Computed values

We ran an optimally tuned hybrid (PBE-based) on Ga2AlN3 (Cmc21) and found that its tuned short-range Fock exchange fraction α is 26.7 % and its spread of the WF selected for tuning is 1.39 Å².

When BaTi2As2O (P4/mmm, No. 123) is calculated with DFT (LDA), the theoretical density is 5.90 g/cm³ and the total DOS at the Fermi energy is 0.59 per eV per atom.

We ran DFT (r2SCAN) on Th2Co2Tl (Cmmm, No. 65) and found that its volume per atom is 21.6 Å3/atom.

When ZrMnFe (Amm2, No. 38) is calculated with DFT (r2SCAN), the mean energy for a set of vacant lattice sites is 2.67 eV.

When Cu2HgSnTe2S2 (P1, No. 1) is calculated with r2SCAN+rVV10, the net magnetization is 0.00 μB/atom.

When CaGeO3 perovskite (Pnma, No. 62) (ion: Mn2+, site: Ca) is calculated with r2SCAN+U, scaled to measurement (remark: relaxed in a mixed state, so perhaps too high), the r2SCAN+U-derived photon energy of Mn(II) emission is 2.656 eV.

We ran DFT-PBEsol on the (001) surface plane of SrRh3P2 (C2/m, No. 12) and found that its γ_surf is 1.37 J/m^2.

We ran r2SCAN, against HSE06's band edges on a chlorine interstitial defect in kesterite Cu2ZnGeTe4 and found that its donor ionisation energy (EC − ED) is 0.18 eV, its acceptor level above the VBM is 0.36 eV and its ionization energy of the deepest defect level, measured from the nearer band edge is 0.18 eV.

We ran DFT (r2SCAN) on the (211) surface plane of chalcopyrite MgSnAs2 (I-42d, No. 122) and found that its γ_surf is 0.74 J/m^2.

We ran DFT (r2SCAN) on a neutral vacant barium site in BaPd3Zn2 (P6/mmm, No. 191) (at the Ba-rich extreme) and found that its E_f is 2.76 eV.

When Cd12Zn4Se15S (R3m, No. 160) is calculated with r2SCAN+rVV10, the formation enthalpy is -0.75 eV per atom.

We ran DFT (r2SCAN) on MgV4O10 (P2_1/m, No. 11) and found that its volume per atom is 12.5 Å3/atom.

We ran G₀W₀@r2SCAN, before the exciton on K2HfF6 (Fm-3m) and found that its calculated G0W0 band gap without excitonic effects is 11.71 eV.

We ran r2SCAN+rVV10 on Bi11In20OsSe48 (P1, No. 1) and found that its calculated E_gap is 0.73 eV.

We ran r2SCAN+rVV10 on ZnGa2S4 (P-42m, No. 111) and found that its volume per atom is 20.4 Å3/atom.

When BaAs2 (Pc, No. 7) is calculated with DFT (r2SCAN), the net magnetization is 0.00 μB/atom.